Computed values

According to the RPA on a second structure type (on r2SCAN's orbitals), rhombohedral NaScSe2 [R-3m, no. 166] has a RPA relative energy of the chalcopyrite phase of 261 meV atom⁻¹ and an abs(ΔE_RPA) vs. the chalcopyrite phase of 261 meV atom⁻¹.
According to the RPA on a second structure type (on r2SCAN's orbitals), NaInO2 [R-3m] has a RPA relative energy of the chalcopyrite phase of 171 meV atom⁻¹ and an abs(ΔE_RPA) vs. the chalcopyrite phase of 171 meV atom⁻¹.
According to the RPA on a second structure type (on r2SCAN's orbitals), rhombohedral NaInS2 [R-3m, no. 166] has a RPA relative energy of the chalcopyrite phase of 54 meV atom⁻¹ and an abs(ΔE_RPA) vs. the chalcopyrite phase of 54 meV atom⁻¹.
At the the RPA on a second structure type (on r2SCAN's orbitals) level, RbScSe2 [R-3m] shows a RPA relative energy of the chalcopyrite phase of 195 meV atom⁻¹ and an abs(ΔE_RPA) vs. the chalcopyrite phase of 195 meV atom⁻¹.